DFT results

Q: What does DFT (r2SCAN) give for hexagonal Ta2W2GeC3 (space group P6_3/mmc, #194) (without spin polarization)?
A: The mass density is 14.23 g/cm3, the cohesive energy is 7.59 eV per atom and the electronic DOS g(EF) is 0.331 per eV per atom.